Computed values

orthorhombic KLiTiO₃ [Cmcm, #63]; a calculation of effective masses (r2SCAN on HSE06's structure, without spin-orbit coupling); avg. m_h*: 2.33 m_0; electron DOS mass: 2.95 m_0; smallest principal value of the conduction-band effective mass tensor: 1.19 m_0; largest principal value of the conduction-band effective mass tensor: 17.95 m_0; splitting between the lowest and next conduction bands at the conduction band minimum: 0.94 eV; valence-band DOS effective mass: 7.83 m_0
rhombohedral Pb₄As₃ [R3̄m, #166]; r2SCAN+rVV10; ΔH_f: -0.09 eV per atom
orthorhombic Ge₂P₂S [Cmc2₁, #36]; r2SCAN; total magnetic moment per atom: 0.00 μB per atom
monoclinic Ag₂Te₃ [C2, #5]; r2SCAN+rVV10; volume per atom: 28.2 Å^3/atom